{"formula": "Al4P2AsSb", "sg": "P-4m2", "xc": "DFT (PBEsol)", "remark": "without LO-TO splitting", "highest optical phonon frequency at Γ [1/cm]": 429}
{"formula": "RbSrH₂F", "sg": "P4/mmm, tetragonal", "case": "fixed RbCaH₂F cell", "xc": "r2SCAN meta-GGA", "remark": "without LO-TO splitting", "highest optical phonon frequency at Γ [1/cm]": 1432}
{"formula": "RbAgZrF₆", "sg": "P312, trigonal", "xc": "PET-MAD-S 1.6 (machine-learned potential)", "remark": "without LO-TO splitting", "highest optical phonon frequency at Γ [1/cm]": 561}
{"formula": "HfPtS₂Se₂", "sg": "P3m1, trigonal", "xc": "rVV10", "remark": "without LO-TO splitting", "highest optical phonon frequency at Γ [1/cm]": 304}